First-principles data

| crystal | symmetry | case | method | remark | result |
|---|---|---|---|---|---|
| low quartz (silicon dioxide) | - | Sn incorporated on the Si sublattice complexed with F incorporated on the O sublattice, net magnetization 1 μB (q = 0), 0 μB (q = -1), metastable geometry for q = 0 | DD-r2SCAN | it has rearranged away from the named sites; one vibration describes it poorly; such values missed their lab check | Huang–Rhys factor for lattice relaxation after the charge-state change -1 → 0, evaluated in charge state 0 61; 1D effective phonon energy ħΩ, charge 0, 0/-1 CCD 19 meV; Huang–Rhys factor for lattice relaxation after the charge-state change 0 → -1, evaluated in charge state -1 68; 1D effective phonon energy ħΩ, charge -1, 0/-1 CCD 21 meV; full width at half maximum of the emission band at 0 K for electron capture at charge 0 0.58 eV; FWHM at 0 K of the luminescence from hole capture by a centre of charge -1 0.55 eV |
| HZO (HfZrO4) | Pc | vacant Hf site, net magnetization 0 μB (q = -2), 1 μB (q = -3), metastable geometry for q = -3 | r2SCAN meta-GGA | one charge is never the lowest (negative U); one vibration describes it poorly; from an extrapolated curve; such values missed their lab check | Huang–Rhys factor for lattice relaxation after the charge-state change -3 → -2, evaluated in charge state -2 22; Huang–Rhys factor for lattice relaxation after the charge-state change -2 → -3, evaluated in charge state -3 83 |
| A-lanthana | - | Ni incorporated on the La sublattice, net magnetization 2 μB (q = -1), 1 μB (q = -2), metastable geometry for q = -2 | r2SCAN meta-GGA | it has rearranged away from the named sites; one vibration describes it poorly; such values missed their lab check | Huang–Rhys factor for lattice relaxation after the charge-state change -2 → -1, evaluated in charge state -1 37; 1D effective phonon energy ħΩ, charge -1, -1/-2 CCD 29 meV; Huang–Rhys factor for lattice relaxation after the charge-state change -1 → -2, evaluated in charge state -2 68; 1D effective phonon energy ħΩ, charge -2, -1/-2 CCD 18 meV |
| diamond cubic Si | Fd-3m | Sb on Si's site next to Te on Si's site, net spin 1 μB at charge +2 and 0 μB at charge +1 | r2SCAN meta-GGA | it has rearranged away from the named sites; the pair isn't bound at some charges; one vibration describes it poorly; from an extrapolated curve; such values missed their lab check | Huang–Rhys factor for lattice relaxation after the charge-state change +1 → +2, evaluated in charge state +2 59 |